TaMn2S6 [C2/m] by r2SCAN+rVV10 -> mean interlayer spacing ⟨d⟩ 5.755 Å
HfTiPt2Se8 [C2] by rVV10 -> mean interlayer spacing ⟨d⟩ 6.102 Å
VSn₂S₅Se [Cm, No. 8] by rVV10 -> mean interlayer spacing ⟨d⟩ 5.830 Å
As4S3Te3 [Cm] by rev-vdW-DF2 -> mean interlayer spacing ⟨d⟩ 9.344 Å
SnSSe [C2/m, No. 12] by HSE06+D3 -> mean interlayer spacing ⟨d⟩ 6.259 Å
RhClI₂ [C2/m, No. 12] by HSE06+D3 -> mean interlayer spacing ⟨d⟩ 6.557 Å
Sc2BiSbTe6 [Pm] by r2SCAN+D3(BJ) -> mean interlayer spacing ⟨d⟩ 10.23 Å
Hf₃VS₂Se₆ [Cm, No. 8] by r2SCAN+D3(BJ) -> mean interlayer spacing ⟨d⟩ 6.063 Å
SnGeSSe₃ [P2₁/m, No. 11] by HSE06+D3 -> mean interlayer spacing ⟨d⟩ 6.300 Å
HfVS₂Se₂ [Cm, No. 8] by r2SCAN+D3(BJ) -> mean interlayer spacing ⟨d⟩ 5.991 Å
SnSe₅ [C2/m, No. 12] by HSE06+D3 -> mean interlayer spacing ⟨d⟩ 6.307 Å
TaMo₄S₁₀ [Cm, No. 8] by r2SCAN+D3(BJ) -> mean interlayer spacing ⟨d⟩ 6.041 Å